Calculated properties

Formula; Space group; Case; Method; Remark; Electron work function [eV]
AuInBi; P63mc; (11-20) surface, 9.0 Å film; r²SCAN+SOC; doubtful; 3.79